Computed values

transition-state theory on optB88-vdW//r2SCAN+rVV10 (no better than guessing on published processes) run on clean ruthenium (0001) versus OH-terminated amorphous SiO2 (4.1 OH/nm²), initial uptake of RuO4 after the inhibitor benzotriazole (100 Pa; a layer with a one-molecule gap in each cell wherever it stays), at 10 Pa precursor (remark: r2SCAN+rVV10 missed its lab check on sticking probabilities; first steps on ideal surfaces, not a film's selectivity; one patch of a glass that a learned potential made; the limits are for a further step that takes 1 s or no time; the slab has a lower form; this approach missed its lab check on selectivity; uptake on Ru(0001) may be too high; uptake on SiO2 is rough) finished: lower limit of log_10[R_uptake(Ru(0001))/R_uptake(SiO2)] at 150 °C = 10.1, lower limit of log_10[R_uptake(Ru(0001))/R_uptake(SiO2)] at 250 °C = 6.3, lower limit of log_10[R_uptake(Ru(0001))/R_uptake(SiO2)] at 350 °C = 5.8, upper limit of log10 of the uptake rate on Ru(0001) over that on SiO2 at 150 °C = 22.2, upper limit of log10 of the uptake rate on Ru(0001) over that on SiO2 at 250 °C = 10.5, upper limit of log10 of the uptake rate on Ru(0001) over that on SiO2 at 350 °C = 11.4